Computed values

Compound	Symmetry	System	Theory	Remark	Result
TiIr<sub>5</sub>P	No. 123	fixed TiPt<sub>5</sub>P cell	HISS	without LO-TO splitting	highest-frequency Γ mode without LO–TO splitting 325 cm-1
RbKBr2	Fm-3m	-	PBEsol	-	volume per atom 32 Å³ per atom
Na2ScSbS4	P2/m	-	r2SCAN+D3(BJ)-ATM	-	formation energy from the elements -1.5 eV/atom
ordered Cs<sub>0.5</sub>K<sub>0.5</sub>MgSb<sub>0.25</sub>As<sub>0.75</sub>	No. 107	-	PET-OMAD-S (machine-learned potential)	without LO-TO splitting	highest-frequency Γ mode without LO–TO splitting 300 cm-1
K<sub>3</sub>H<sub>2</sub>F	No. 164	-	vdW-DF-cx	-	lowest zone-center optical phonon frequency (negative if imaginary) 74.79 cm-1
RuNi<sub>3</sub>Ge<sub>2</sub>	No. 99	-	PET-OMat-S (machine-learned potential)	-	Voigt–Reuss–Hill shear modulus 29.04 GPa; polycrystalline Young's modulus (Hill) 82.77 GPa; C11 193.8 GPa; C12 192.6 GPa; C13 147.2 GPa; C33 300.8 GPa
Cu<sub>2</sub>SnBr<sub>6</sub>	No. 148	under an applied pressure of 8 GPa	HSE06+D3	without LO-TO splitting	highest-frequency Γ mode without LO–TO splitting 239 cm-1
Heusler TiFe2Sn	Fm-3m	+3.6% shear strain between [001] and [110]	r²SCAN	-	strain energy 7.072 meV atom⁻¹; shear stress σ<sub>s</sub> 4.685 GPa
Ni2AuIn	P4/mmm	-	HSE12s	without LO-TO splitting	highest-frequency Γ mode without LO–TO splitting 218 cm-1
ordered CsLaZn<sub>0.5</sub>Cd<sub>0.5</sub>Te<sub>3</sub>	No. 38	-	PET-OMat-S+D3(BJ) (machine-learned potential)	-	formation energy from the elements -1.1 eV/atom
HgGa<sub>4</sub>Bi<sub>4</sub>Se	No. 160	-	PBEsol	-	volume per atom 31 Å³ per atom
K2CaTa2O7	I4/mmm	-	LDA	-	CBM effective mass 0.42 m_e
ScHfIrCu	No. 216	-	BLYP+SOC	-	formation energy from the elements -0.7 eV/atom
AgCuHgGeTe<sub>4</sub>	No. 82	-	LDA	without LO-TO splitting	highest-frequency Γ mode without LO–TO splitting 217 cm-1
HfTiSi	P-62m	-	PET-OMat-S (machine-learned potential)	-	lowest zone-center optical phonon frequency (negative if imaginary) 107.2 cm-1
ordered MgSe<sub>0.75</sub>Te<sub>0.25</sub>	No. 8	-	TASK	doubtful	orientationally averaged effective hole mass (harmonic average) 0.764 m_e